Calculated properties

NbSnPtS6 (niobium tin platinum sulfide) [#156], Cr_Pt, 1 out of 4 by r2SCAN+rVV10 → N(E) within ~0.4 eV of EF 0.378 states/eV per atom, spin polarization ratio near the Fermi energy 17.51 %, net spin magnetization integrated over the cell 3.93 μ_B, largest single-site spin moment (m_max) 2.750 μ_B
cobalt sulfarsenide [#31] by PBEsol+DMFT → largest lasting magnetic moment of any d shell in the paramagnetic regime 0.000 μ_B, max. instantaneous d moment 1.322 μ_B
Ti5As3 [P63/mcm], neutral As vacancy, 32-atom cell, Ti-rich by PBEsol → defect formation energy 1.27 eV
intermetallic Ag2In2GaSn3 [#21] by HSEsol (remark: doubtful: it relaxed to a cell whose proportions differ from the given one's by over 8%) → mean atomic volume 22.6 Å³/atom
intermetallic RhAu2Zn3 [#123], neutral Vac_Zn (14-fold site), 24-atom host supercell by PBEsol → N(E) within ~0.4 eV of EF 0.300 states/eV per atom
V3B2 (vanadium boride) [#127], Ag_V (6-fold site), 1 out of 18 by PBEsol → substitutional energy 4.70 eV
intermetallic Fe2CoNi3(100) slab [#65], d_slab = 5.2 Å by r2SCAN → mean NN distance 2.447 Å, distance between the top and bottom atomic planes of the slab 3.466 Å, smallest interatomic separation 2.430 Å
V2Si2O7 [#227], S_O (next to 4 V), 1 out of 28 by r2SCAN → net spin magnetization integrated over the cell 16 μ_B, largest single-site spin moment (m_max) 1.700 μ_B